otherwise saturated H/Si(001)-(2×1) surface, reaction Ga(CH3)2* + H* → GaCH3* + CH4(g) (elimination from an adsorbed fragment; the group's CH3 leaves with the other site's H, and its Ga atom bonds to that site) at the two atoms of one dimer (Si-Ga(CH3)2 and Si-H), cell area 2.36 nm²
functional: HSE06-D3(BJ)//r2SCAN+rVV10
remark: its k-points omit Γ, so the gap may be too wide
post-reaction slab LUMO (vs. vacuum, any volatile product removed): -3.15 eV